DFT results

Formula  Symmetry  Functional  Remark  Largest local moment [Bohr magnetons]  Saturation magnetisation μ_0M_s [T]  Magnitude of the spin polarization at the Fermi level [%]  Lowest energy among non-FM spin configurations, referenced to FM [meV per magnetic atom]
EuYbPCl  #166  r²SCAN  the magnetic order is undecided  6.78  0.00  0.0  -1